DFT results

r²SCAN run on CdRhF6 (R-3, no. 148) (remark: without LO-TO splitting) finished: top optical phonon = 605 cm⁻¹